{"formula": "Lu2Ga2SiGe3O14", "sg": "C2/m", "xc": "SevenNet-0 (machine-learned potential)", "Debye temperature derived from elastic moduli [K]": 493.6}
{"formula": "NaClF6", "sg": "R-3", "xc": "r2SCAN", "remark": "without LO-TO splitting", "highest-frequency Γ mode without LO–TO splitting [cm-1]": 570}
{"formula": "Ga5AlP4Sb2", "sg": "Pmm2", "xc": "PET-OMat-S (machine-learned potential)", "K_0 [GPa]": 62}
{"formula": "monoclinic Sc₂NbSiO₇", "sg": "Cm, #8", "xc": "r2SCAN", "formation energy from the elements [eV/atom]": -3.23}
{"formula": "orthorhombic Ba₃Ti₂O₇", "sg": "Fmm2, #42", "case": "-1.5% strain applied along the [010] axis", "xc": "PBEsol", "lowest Γ-point phonon frequency excluding acoustic modes (imaginary reported as negative) [cm-1]": 77.84, "mean electronic dielectric constant ε_∞": 5.432, "direction-averaged n(0)": 2.331}
{"formula": "cubic Mo₆PtGa", "sg": "Pm3̄, #200", "xc": "PBEsol", "lowest Γ-point phonon frequency excluding acoustic modes (imaginary reported as negative) [cm-1]": 120.6, "electron-phonon coupling strength λ": 0.415, "electron MFP at room temperature [nm]": 4.326}
{"formula": "rhombohedral Nb₂RuAl₃", "sg": "R3̄m, #166", "xc": "LAK", "mean density of states in a window of roughly ±0.2 eV centred on E_F [states/eV per atom]": 0.754}
{"formula": "cubic LiPtIn₂", "sg": "Fm3̄m, #225", "xc": "PBEsol", "ρ [g cm⁻³]": 10.39, "average nearest-neighbor distance [Å]": 2.820, "a-axis lattice constant [Å]": 6.511, "average of the 8 shortest interatomic distances from the In site [Å]": 2.820}